DFT results

| Crystal | Space group | Case | Method | Remark | Result |
|---|---|---|---|---|---|
| α-Al$_{2}$O$_{3}$ | R$\bar{3}$c | C$_{Al}$-O$_{i}$ pair, defect charge +2, C1 point symmetry | r²SCAN | - | interatomic distance d_C–O from the defect C, averaged over 3 adjacent O atoms 1.388 Å; bond length r(O–O) in the defect center 1.426 Å; total spin magnetic moment 1 Bohr magnetons |
| alpha-quartz O$_{2}$Si | - | C$_{Si}$-F$_{O}$ pair, defect charge +1, C1 point symmetry | RPBE at r²SCAN's lattice | - | interatomic distance d_C–O from the defect C, averaged over 3 adjacent O atoms 1.293 Å; bond length r(F–Si) in the defect centre 1.605 Å |
| β-Ga$_{2}$O$_{3}$ | C2/m | C$_{O}$ center, defect charge +4, Ga site with CN = 4 and O site with CN = 3, C1 point symmetry | HSE06 at r²SCAN's lattice | further local modes may be missing | average distance between the defect C and its 3 neighbouring O atoms in a supercell of 80 lattice sites sampled at a single k-point 1.281 Å |